Co2GeS4 [Pnma]; r²SCAN (remark: the magnetic order is undecided); site magnetic moment (max.) 1.43 μ_B; magnetisation μ0M 0.20 T; magnitude of the spin polarisation of the Fermi-level density of states 100 %; energy gain of the FM state over the most stable alternative spin configuration 3 meV per magnetic atom
Hf2GeO5 [P21/c], no spin; r²SCAN+rVV10; ρ_calc 8.53 g/cm3; atomisation energy per atom 7.15 eV atom⁻¹
tetragonal MoPd5Te [P4/mmm, No. 123]; r²SCAN; net spin moment 0.00 μ_B/atom
γ-trigermanium tetranitride, (100) surface plane; r²SCAN; γ_surf 1.92 J/m^2